First-principles data

[r2SCAN meta-GGA] Zr3Al3C5 in P63/mmc: E_f = -0.69 eV per atom